Calculated properties

compound	space group	method	result
BiAlSe$_2$	C2/c	r²SCAN+rVV10	NN Al–Se separation 2.51 Å; NN Bi–Se separation 2.90 Å
ZrNi$_2$Sn$_2$	P4/nmm	r²SCAN	zirconium electric field gradient (V$_{zz}$) 3.90 ×10²¹ V/m²; asymmetry parameter of the electric field gradient at Zr 0.00; absolute value of eQV_zz/h at the zirconium nucleus 16.6 MHz; frequency of the uppermost Zr NQR line 4.98 MHz
Y$_2$Rh$_3$ZnSi$_4$	P-4m2	r²SCAN	NN Rh–Si separation 2.35 Å; NN Zn–Si separation 2.48 Å; NN Y–Si separation 3.09 Å
Pb2NpTeO8	P21/c	HSE	calculated smallest direct band-gap energy E$_g$,dir 3.22 eV
Rb$_4$Y$_3$PuSe$_8$	R-3m	r²SCAN+rVV10	4p orbital population per Se atom (occupied states) 4.9; band center ε_4p − E$_{VBM}$ of occupied Se states -2.37 eV
RbNa(BF$_4$)$_2$	R-3m	r²SCAN	electron band mass 0.59 mₑ
Sc$_4$InC$_2$Sb	P-6m2	r²SCAN	interband contribution to ε$_2$ at 0.5 eV 18; interband contribution to ε$_2$ at 0.75 eV 35; interband contribution to ε$_2$ at 1 eV 31; interband contribution to ε$_2$ at 1.25 eV 19; interband contribution to ε$_2$ at 1.5 eV 15; interband contribution to ε$_2$ at 2 eV 12
beryllium phosphate	C2/c	r²SCAN	average Bader charge of Be 1.77 e; average Bader charge of P 3.91 e; average Bader charge of O -1.64 e